{"compound": "Si(110) covered with hydrogen except at the reacting site", "system": "band of the Si-N stretch of NH2 bonded to Si (one mode per cell) at the reacting site after the step NH3(g) → NH2* + H* (at two bonded surface atoms (bare Si and bare Si)), 1.3 nm² surface cell", "method": "r²SCAN+rVV10", "remark": "not checked against measurements; the product may have lower forms", "per-cell infrared absorption intensity for light polarized normal to the surface [km/mol]": 8.4}
{"compound": "Pd2Si", "space_group": "P-62m", "system": "Fe2P-type structure, in tension along [0001], other stresses relaxed", "method": "GGA-PBEsol", "true stress at 1% tensile strain [GPa]": 0.72, "true stress at 2.5% tensile strain [GPa]": 1.76, "true stress at 5% tensile strain [GPa]": 3.77, "true stress at 7.5% tensile strain [GPa]": 5.64, "true stress at 10% tensile strain [GPa]": 8.14}
{"compound": "TaF5* dissociation into TaF4* and F* on Al-terminated Al3Ta(110) with 2.9 preadsorbed I atoms per nm²", "system": "supercell area of 1.4 nm²", "method": "harmonic transition-state theory on rev-vdW-DF2", "remark": "this method missed its lab check on clean surfaces' barriers", "base-10 logarithm of the per-site reverse rate constant in s⁻¹ at 300 °C and unit coverages": 10.2, "log10 γ (reaction probability per gas-phase collision with the surface, no blocking by the layer, 300 °C)": 0.0}
{"compound": "transition state of the gas-phase ligand exchange Cu(dmap)2 + SiH2I2 → Cu(dmap)I + SiH2IOCH(CH2N(CH3)2)(CH3)", "system": "doublet path; dmap: 1-dimethylamino-2-propoxide", "method": "ωB97X-D3(BJ)", "d(Si–O) of the forming bond [Å]": 1.77, "Mayer bond order of the forming Si-O bond": 0.75}